{"compound": "the reaction Al(C2H5)2F* → Al(C2H5)2* + F* on Ni2Al3(10-11)", "method": "non-spin-polarized r2SCAN+rVV10//rev-vdW-DF2", "remark": "the same calculation in rev-vdW-DF2 missed its lab check; these minima needn't be the lowest", "forward barrier from the local minimum just before the transition state [eV]": 0.385, "reverse barrier from the local minimum just after the transition state [eV]": 0.553}